| crystal | space group | method | remark | result |
|---|---|---|---|---|
| Ga2Fr2As2O | C2/m | r²SCAN+rVV10 | - | electron effective mass along the b axis 0.12 m_0; effective electron mass at 13° to the a direction 0.47 m_0; m_e* at 13° from the ab-plane normal 2.7 m_0 |
| WSnCaO6 | P-31c | DFT-r2SCAN | - | r2SCAN gap without SOC 3.11 eV |
| CuAu2Si | Imm2 | DFT-r2SCAN | - | R at λ = 450 nm 60 %; R at λ = 550 nm 62 %; R at λ = 633 nm 62 %; R at λ = 650 nm 63 % |
| Hf2Cu4ZnAl | P-3m1 | DFT-r2SCAN | - | theoretical electronic band gap E_g with SOC included 0.00 eV |
| SnAl2InS6 | C2/c | DFT-r2SCAN | metallic, and in good metals electrons carry most of the heat | K/G 2.52; P-wave velocity V_P 5.24 km/s; sound velocity v_T (shear mode) 2.67 km/s; mean acoustic wave velocity 2.99 km/s; θ_D 317 K; glass limit of κ_lat 0.75 W/(m K) |
| Rh3CaGe2 | P6/mmm | DFT-r2SCAN | - | single-crystal elastic constant C11 234 GPa; single-crystal elastic constant C12 74.5 GPa; single-crystal elastic constant C13 116 GPa; single-crystal elastic constant C33 318 GPa; single-crystal elastic constant C44 84.7 GPa |
| Ga2InTi3 | P4/mmm | DFT-r2SCAN | - | interband ε_2 at 3 eV 13; interband ε_2 at 5 eV 15 |
| Zn2MoHf2 | Cmmm | DFT-r2SCAN | - | theoretical electronic band gap E_g with SOC included 0.00 eV |